DFT results

[GAM] Mo4Se5Te3 in Pm, No. 6, neutral Se on the Mo site (site 3 of 4), 24-atom cell, from the pure elements (remark: doubtful: it includes the strain energy of another functional's geometry): defect formation energy = 3.5 eV
[HSE06] BiAcNa2Se4 in P2/m, No. 10, neutral Bi on the Ac site, 32-atom cell, from the pure elements (remark: doubtful: it includes the strain energy of another functional's geometry): defect formation energy = 4.6 eV